Zn on S's site in Mg2ZnS3 (space group Cc) (site 4a at 0.38 0.08 0.13) was studied in r2SCAN with HSE06 band edges (remark: further charges may be stable), where its E(4+/2+) - E_VBM equals 0.49 eV. A random substitutional alloy of Al0.867Co0.133P (space group F-43m, no. 216) was studied in r2SCAN, where its enthalpy of formation equals -0.59 eV atom⁻¹. Within r2SCAN, Cl2Co2O4Sr3 (space group I4/mmm, no. 139) is found to have a Néel temperature of 211 K, a mean-field transition temperature TMF of 347 K, a Weiss constant θ of -171 K, a magnon bandwidth W of 80 meV, a spin-wave velocity along the fastest direction of 25 km s⁻¹ and a minimum magnon velocity v_min of 0.14 km s⁻¹. Within r2SCAN shifted to the HSE06 gap, Cu2F5 (space group C2/c, no. 15) is found to have a n at 589 nm of 1.36. AlIrTi4 (space group C2/m, no. 12) was studied in r2SCAN, where its electron count per formula unit in the interstitial region equals 0.18. Within r2SCAN + spin-orbit coupling, Sc12Co5In (space group Immm) is found to have an anisotropy constant K of 0.011 MJ/m³ and a magnetocrystalline anisotropy (MCA) of 0.0080 meV per magnetic atom. Within r2SCAN, amorphous Bi–Te–O (9.8 at.% Bi, 25.2 at.% Te and 65 at.% O) (remark: a learned potential made the glass) is found to have a dielectric constant κ (static) of 22.362. A vanadium-for-Al substitution in kyanite (Al2O5Si) (space group P-1, no. 2) (site 2i at 0.45 0.7 0.7) was studied in r2SCAN with HSE06 band edges, where its zero-phonon line (ZPL) for electron capture at q = +1 equals 4.97 eV, its Franck–Condon shift for electron capture at charge +1 equals 1.09 eV, its mean phonon energy of the q → q − 1 electron-capture transition with q = +1 equals 97 meV, its lower bound on the Huang–Rhys factor S for electron capture in charge state +1 equals 11.3, its classical electron capture barrier ΔEb (initial charge +1) equals 3.44 eV and its photoluminescence peak energy for radiative recombination of a conduction-band electron with the defect in charge state +1 equals 3.88 eV. amorphous SiSbSe (atomic ratio Si:Sb:Se = 22:40:38) was studied in r2SCAN with HSE06's shift (remark: a learned potential made the glass; this method missed its lab check), where its refractive index n at λ = 1550 nm equals 3.461. amorphous cobalt-zirconium-iron-boron (54 at.% Co, 20 at.% Zr, 19 at.% Fe and 7 at.% B) was studied in r2SCAN (remark: a learned potential made the glass; the density missed its lab check), where its mean coordination by solid-angle shells equals 12.100 and its mean bond length by solid-angle shells equals 2.629 Å. Within r2SCAN, Au2MgSr8 (space group C2/m, no. 12) is found to have a magnitude of CQ(Au) of 89.1 MHz and a highest nuclear quadrupole resonance frequency of gold of 46.1 MHz. I41/amd Sn(110) on Pbca ZnAs(001) was studied in r2SCAN+rVV10 with HSE06 band edges (remark: this method failed a lab check: a barrier's change between two metals on one substrate), where its electron injection barrier equals 0.64 eV and its hole injection barrier equals 0.27 eV. A H-for-O substitution (HO) in c-In2O3 (in the growth that favours it most) was studied in r2SCAN with HSE06 band edges (remark: further charges may be stable), where its formation energy (EF = Eg/2) equals -0.13 eV. CaO10P2V2 (space group Fdd2, no. 43) was studied in r2SCAN+U, where its rms displacement u_rms of Ca along [100] at T = 298 K equals 0.084 angstrom, its rms displacement of Ca along the b axis at 298 K equals 0.120 angstrom, its rms displacement of Ca along c at 298 K equals 0.084 angstrom, its rms displacement u_rms of V along [100] at T = 298 K equals 0.063 angstrom, its rms displacement of V along the b axis at 298 K equals 0.065 angstrom and its rms displacement of V along c at 298 K equals 0.062 angstrom. Within r2SCAN + spin-orbit coupling, Mn5Ge3 (space group P63/mcm) is found to have an anisotropy constant K of -0.18 MJ/m³ and a magnetocrystalline anisotropy (MCA) of -0.025 meV per magnetic atom. Measurements on it find a magnetic anisotropy constant of 0.03 MJ/m³ (hexagonal Mn5Si3 (D8_8) type, 300 K, c-axis easy, torque). Within r2SCAN + spin-orbit coupling, Ag2S3Si (space group P2_1/c, no. 14) is found to have an intrinsic carrier concentration at 900 K of 1.1e+15 per cm³.